Computed values

[PBEsol] ordered Ga0.25Al0.75N in P-4m2: Debye temperature from elastic constants = 805.8 K
[PBEsol] NbCo2Al intermetallic in P4/mmm: Debye temperature from elastic constants = 509.8 K
[LDA] rock-salt LaS in Fm-3m: Debye temperature from elastic constants = 317.1 K; vs experiment: Debye temperature 276 K (NaCl type, calorimetric, from specific heat at helium temperatures)
[PBEsol] In3PAsSb in Imm2: Debye temperature from elastic constants = 231.4 K
[r2SCAN] RuCuTi2 intermetallic in P4/mmm: Debye temperature from elastic constants = 420.9 K
[PET-OMAD-S (machine-learned potential)] Rb4Br3F in Pm-3m: Debye temperature from elastic constants = 156.0 K
[PBEsol] 2H-SiC: Debye temperature from elastic constants = 1141 K; vs experiment: SiC (3C, F-43m): Debye temperature 1200 K
[LDA] ZrCO4 in I4_1/amd: Debye temperature from elastic constants = 773.2 K
[PBEsol] ordered Zn0.75Cd0.25O in Pm-3m: Debye temperature from elastic constants = 438.3 K
[PBEsol] ordered Cd0.5Zn0.5Se in P-4m2: Debye temperature from elastic constants = 220.6 K
[PET-OMAD-S (machine-learned potential)] GaBP2 in P-4m2: Debye temperature from elastic constants = 570.4 K
[PBEsol] In in I4/mmm, at 4 GPa: Debye temperature from elastic constants = 113.2 K; vs experiment: In (I4/mmm) at ambient pressure: Debye temperature 111 K (0 K, calorimetric, low-temperature limit)
[PBEsol] Mo2CGe in P-6m2: Debye temperature from elastic constants = 581.6 K
[PBEsol] NbTiCN in P3m1: Debye temperature from elastic constants = 642.8 K
[PBEsol] ordered Sn0.25Si0.75 in P3m1, ε_biax = +1% in the (0001) plane: Debye temperature from elastic constants = 389.0 K
[PBEsol] Na2LiF3 (sodium lithium fluoride) in Immm: Debye temperature from elastic constants = 520.0 K